Computed values

Crystal; Symmetry; System; Method; E_f [eV]
Zr3CN; R3c; O_i^{0} center, 30-atom supercell, referenced to the pure elements; SevenNet-0 (machine-learned potential); -4.56
HfZrN2O; Cm; V_N^{0} center (site 4 of 6), 30-atom supercell, referenced to the pure elements; SevenNet-0 (machine-learned potential); 3.73
h-tungstic oxide; P6/mmm; V_O^{0} center (site 2 of 2), W-rich limit, 24-atom supercell; PBE; 1.03
SnPb2Si3Ge6; P31m; neutral Pb vacancy, 36-atom cell, from the pure elements; r²SCAN; 1.17